Computed values

Mg on Al's site next to N on O's site in rhombohedral LaAlO3 [R-3c] was studied in HSE06 (remark: Mg_Al–N_O(0) is lower with its parts further apart), where its pair binding energy (neutral pair from neutral constituents, positive = bound) equals 1.13 eV.

LiV4OF11 [P1, #1] was studied in r2SCAN+SOC, where its magnetocrystalline anisotropy constant equals 0.11 MJ/m³ and its E_MCA equals 0.034 meV per magnetic atom.

Within r²SCAN, Sc2CoAu [P4/mmm, #123] is found to have an electric field gradient asymmetry η at the scandium nucleus of 0.44.

Within r2SCAN+rVV10 with HSE06 band edges, the point defect Mn_Sn in Zn2SnSe4 [I-4, #82] (in the growth that favours it most) is found to have a formation energy in the +1 charge state with the Fermi level at the valence band maximum of 1.21 eV.

Electron carriers in W2MoTe4Se2 [P3m1, #156] was studied in r2SCAN+SOC (remark: The undoped crystal's own electrons and holes change the coefficient by 10 μV/K or more up to 10¹⁸ per cm³ at 300 K, up to 10¹⁹ at 600 K and up to 10²⁰ at 900 K, and the second set's often at heavier doping and lower temperature too. Those values hang on the gap, and on giving electrons and holes the same relaxation time. r2SCAN usually makes a gap too narrow. HSE06 gives these bands a gap of 0.38 eV), where its Seebeck coefficient at 600 K and a carrier concentration of 1e+21 cm⁻³ equals -54 uV/K.

The point defect B_C in CaB2C2 [I4/mcm, #140] was studied in HSE06, where its transition level ε(+/0) measured from the VBM equals 0.04 eV, its transition level ε(+/0) measured down from the CBM equals 0.95 eV, its transition level ε(0/-) measured from the VBM equals 0.65 eV and its transition level ε(0/-) measured down from the CBM equals 0.35 eV.

Within r2SCAN+rVV10, FeO(O2)(SO4) [P-1, #2] is found to have a saturation magnetization of 0.20 T and a spin polarisation at the Fermi level of 100 %.

Within r2SCAN+SOC, electron carriers in BaAl2Si2 [Cmcm, #63] (remark: The undoped crystal's own electrons and holes change the coefficient by 10 μV/K or more up to 10²¹ per cm³ at 300 K, up to 10²¹ at 600 K and up to 10²¹ at 900 K, and the second set's often at heavier doping and lower temperature too. Those values hang on the overlap, and on giving electrons and holes the same relaxation time. r2SCAN can close a real gap) is found to have a Seebeck coefficient at 900 K and a carrier concentration of 1e+18 cm⁻³ of -4 uV/K and a Seebeck coefficient at 900 K and a carrier concentration of 1e+19 cm⁻³ of -4 uV/K.